First-principles data

Formula  Space group  System  measured  Method  Result
TiPdPt2Si3Ge  Pm  -2.25% uniaxial strain along [001]  -  PBEsol  DOS near E_F (about ±0.2 eV) 0.526 states/eV per atom; energy difference ΔE with respect to the unstrained lattice 3.326 meV per atom; uniaxial stress (+ tensile, − compressive) -2.979 GPa
Si  -  -  band gap = 1.17 eV (diamond)  PBEsol  calculated band gap E_g 0.47 eV
C2N2Nb3Ti  P3m1  +1% biaxial strain in the (0001) plane  -  PET-OMat-S (machine-learned potential)  atomic volume 11.4 Å³ per atom
Mo4Nb3  C2/m  -  -  PET-OMAD-S (machine-learned potential)  atomic volume 16.2 Å³ per atom